Task: estimate the DFT (LDA) result for the (100) surface of FeCoNi [Imm2] (3.6 Å film).
Answer: surface energy σ 3.00 J/m²

Task: estimate the DFT-PBE result for a (11-20)-oriented surface of WZ indium(III) arsenide (film thickness 6.6 Å).
Answer: surface energy σ 0.43 J/m²
Measurements on InAs (F-43m) find a surface energy of 0.43 J/m² (single crystal, (110) face, indentation).